Simulation summary

B at an W site in a-W4N, site-averaged by DFT-r2SCAN (remark: not checked against measurements; a learned potential made the glass) => substitution energy (against bulk B and bulk W) 0.72 eV
substitutional H atom in the top layer of Pt(111), H at the side of the vacancy, vacancy formation included by rev-vdW-DF2 (remark: this method missed its lab check on pure metals) => substitution energy (H taken from gaseous ½ H2, Pt returned to solid Pt) 0.49 eV, segregation energy (from the like site 4.6 Å deep, negative if this site is favored) -0.19 eV